According to PET-OMat-S (machine-learned potential), Pb4CdTe5 in Immm has a volume of 34.1 Å³/atom.
According to PET-OMat-S (machine-learned potential), Ta5Ag3 in C2/m has a volume of 18.1 Å³/atom.